First-principles data

Calculations on a substitutional potassium impurity at the calcium site (KCa) in CaCsP in #129 (site fraction 1/8) with r2SCAN+rVV10 yield a total spin magnetic moment of the cell of 1 Bohr magnetons and a maximum local spin moment of 0.166 Bohr magnetons.

Calculations on the neutral zirconium vacancy (VZr) (12-fold site) in AgPdZr4 in #123 (periodic cell with 24 atoms) with HSE06 yield a DOS within ~0.4 eV of EF of 0.647 states/eV per atom.

With mBEEF, we obtain for a 2D slab of PbAt2 in #186 (4L) an ionization potential of 6.00 eV.

Calculations on Fr3As in P63/mmc with HSE06 (remark: doubtful: it includes the strain energy of another functional's geometry) yield a ΔEf of -0.20 eV atom⁻¹.

With PBEsol, we obtain for a substitutional iodine impurity at the sulfur site (IS) (site 2 of 3) in silver tetrathiophosphate (Ag3PS4) in #31 (site fraction 1/16) a substitutional energy of 0.82 eV.

Calculations on 1T''-vanadium(IV) telluride with r2SCAN+D3(BJ) yield a DOS within ~0.4 eV of EF of 0.602 states/eV per atom.

With r²SCAN, we obtain for the neutral silicon vacancy (VSi) in Cu4Sc3Si2 in #189 (periodic cell with 27 atoms) an average outward breathing displacement of the defect's nearest neighbours of 0.022 Å and a maximum atomic displacement in the host lattice of 0.149 Å.

Calculations on Ni2Pd6Fe7Mn in #5 with r²SCAN (remark: doubtful: the cell and its end members may not have kept one structure) yield a mixing energy relative to Mn4Pd3Ni and Fe4Pd3Ni in the I4/mmm structure of 21.15 meV per atom.